Simulation summary

ωB97M-V without VV10//ωB97X-D3(BJ) gives gaseous SnMe3(Me-amd) (name: (N,N'-dimethylacetamidinato)trimethyltin) an electric dipole moment of 1.71 D.
PBE0-D3(BJ) predicts that gaseous GeH2(NMe3) has a molecular dipole moment of 4.64 D, an ε_HOMO of -5.50 eV, a calculated HOMO-LUMO energy gap of 5.05 eV, a zero-point vibrational energy (ZPVE) of 360.3 kJ/mol, a S° at T = 298 K of 357 J/(mol K) and a harmonic frequency of the strongest IR band of 1856 cm^-1.